r²SCAN predicts that intermetallic Zr5Sn4 (P6_3/mcm, #193) has a percent a-axis strain at 1% volumetric strain of 0.32 and a % change in c per 1% change in cell volume of 0.35.

HSE06 with spin–orbit coupling predicts that electron carriers in intermetallic BaSr2Bi2 (P-3m1, #164) has a thermoelectric power (TEP) at 600 K with doping of 1e+18 per cubic centimetre of -450 uV/K, a thermoelectric power (TEP) at 600 K with doping of 1e+19 per cubic centimetre of -284 uV/K, a thermoelectric power (TEP) at 600 K with doping of 1e+20 per cubic centimetre of -184 uV/K and a thermoelectric power (TEP) at 600 K with doping of 1e+21 per cubic centimetre of -82 uV/K.